{"compound": "wurtzite zinc(II) oxide", "space_group": "#186", "system": "Na-on-Zn substitution paired with a Li-on-Zn substitution (Na_Zn–Li_Zn), charge -1, spin 1/2, about C1 symmetry, nucleus: Zn with 4 O at 1.95 to 1.99 Å, 1.99 Å from the atom with the most spin", "method": "DFT-HSE06", "zinc-67 nuclear quadrupole coupling constant (NQCC) [MHz]": 14.6, "asymmetry parameter η": 0.16, "net spin within the atom's Voronoi cell [electrons]": 0.005, "net s-electron spin within the atom's projector augmented-wave sphere [electrons]": -0.005, "p-projected spin magnetization within the atom's PAW sphere [electrons]": -0.008, "d-projected spin magnetization within the atom's PAW sphere [electrons]": 0.017}